Simulation summary

We ran DFT (r2SCAN) on the (001) Hf₂Ni₃Rh₃ surface in Pmmm, orthorhombic (top layer 2 Rh, then HfNi) and found that its workfunction is 4.62 eV.
We ran r2SCAN+rVV10 on the (0001) CaAl2Si2-type BaMg₂As₂ surface (top layer Mg, then As, from the bulk band edges) and found that its ionization potential (IP) is 4.11 eV.